DFT results

* amorphous Ga-Zn-O with Ga:Zn = 2:1, Ga atom (with a share of the trapped electrons; neighbours O at 1.90, 1.92 and 1.97 Å; nearest metal Ga at 2.52 Å; 4.04 Å from the defect) at interstitial H (charge -1; as a hydroxyl; nearest metals Zn at 2.3 Å, Ga at 2.5 Å, Ga at 3.1 Å, Zn at 3.4 Å and Ga at 3.4 Å): r2SCAN (remark: such values missed their lab check; a learned potential made the glass; metals trap two of the electrons; the sign means little, as η is near 1) ⁷¹Ga quadrupole coupling C_Q (eQV_zz/h) 31.6 MHz, EFG asymmetry parameter η 0.91
* amorphous In-Ga-Zn-O (In:Ga:Zn = 10:1:1), O atom (bonded to 4 In at 2.11 to 2.18 Å), defect-free, quenched sample 6: HSE06 on r2SCAN geometries (remark: such values missed their lab check; a learned potential made the glass) ¹⁷O quadrupole coupling constant (C_Q) 2.08 MHz